Simulation summary

[r2SCAN + T-matrix and Boltzmann transport] bixbyite In₂O₃, substitutional copper on the indium site, 1 × 10²⁰ cm⁻³ defects in the +2 charge state on S₆ indium sites, excluding phonon scattering by free carriers (remark: this method missed its lab check on dopants that give free carriers; the defect's scattering is probably a little low; sensitive to a small gap between the defect's levels): relative reduction in κ_ph (300 K) = 10 %, excess thermal resistivity at 300 K = 8.2 m K/kW
[HSE06 on r2SCAN+rVV10 geometries] ZrO₂ (Pca2₁) doped with Ti at 6.25% of the cation sublattice, biaxially strained (-3%) (111) film, single Zr₃₀Ti₂O₆₄ SQS, coherent polarization reversal, O-crossing path through Pbcm (cation planes traversed) (remark: not checked against measurements): polarization reversal barrier = 116.9 meV per formula unit
[r2SCAN+rVV10//rev-vdW-DF2] reaction Zn(C2H5)(dmap)* → Zn(C2H5)* + dmap* on Cu(111), dmap: 1-dimethylamino-2-propoxide (remark: the same calculation in rev-vdW-DF2 missed its lab check; DFT didn't follow the whole path): activation energy from the adsorbed reactant = 0.19 eV, E_TS − E(gas-phase reactant) = -1.79 eV
[transition-state theory on optB88-vdW//r2SCAN+rVV10] a-Si₃N₄ with 4.3 NH₂/nm² and 4.3 NH/nm², RuO4 adsorbed on a full inhibitor layer of acetic acid (bound by AcOH + NH2* → C2H3O2* + NH3; 4.3 per nm²), less one molecule per cell,, 10 Pa gas pressure, 1.16 nm² cell (remark: not checked against measurements; one patch of a glass that a learned potential made; the slab has a lower form; with estimated vibrations): log10 of the equilibrium fractional coverage of the molecular (non-dissociated) precursor state at 250 °C, ignoring its reactions = -5.0
[LAK + defect scattering theory] NiSi₂ in Fm-3m, phosphorus in an interstitial position (remark: not checked against measurements; the real crystal may never be dilute in its defects): residual resistivity per atomic percent in the dilute limit = 20.8 μΩ cm per at.%
[LAK on r2SCAN geometries] amorphous In-Zn oxide (In:Zn = 1:3), In atom (bonded to 6 O; 3.18 Å from the defect) at an O vacancy holding one H (charge -1; as H on metal; the missing O was bonded to 1 In and 3 Zn; nearest metals Zn at 1.5 Å, Zn at 1.7 Å, Zn at 1.8 Å, Zn at 2.6 Å and Zn at 2.9 Å) (remark: such values missed their lab check, which had only other elements; a learned potential made the glass; metals trap two of the electrons, and in HSE06 such forms are almost never as stable as charge +1): nuclear quadrupole interaction constant C_Q(¹¹⁵In) = -119 MHz
[HSE06] O interstitial near the amorphous HfO₂/amorphous InGaZnO₄ interface, 1.8 Å into the amorphous HfO2 from interface 1, bonded to 3 Hf at charge +2, bonded to 1 Ga + 2 Hf + 1 In at charge -2 (remark: one site in one model; the defect moves or rebonds away from this site): M_tot (spin) for charge state +2 = 0.00 μ_B, length of the shortest bond formed by the O atom, with Hf, charge state +2 = 2.023 angstrom, IAO charge of the O atom, charge state +2 = -0.79 e
[optB88-vdW//rev-vdW-DF2] Rh(EtCp)(cod) adsorbed on Rh(211), cod: 1,5-cyclooctadiene (remark: the same calculation in rev-vdW-DF2 missed its lab check; some starts fell apart, so it may be short-lived): E_ads (negative if bound) = -3.16 eV, ΔE_f (vs. Rh(s), CH₄(g), H₂(g)) = 11.82 eV